SSe$_2$Zn$_3$ (space group Pm) / DD-r2SCANH / calculated minimum vertical band gap: 2.990 eV
Cu$_3$Mn$_3$Se$_8$ (space group R$\bar{3}$m), spins up-up-down / DFT (PBEsol) / ⟨d$_{NN}$⟩: 2.374 angstrom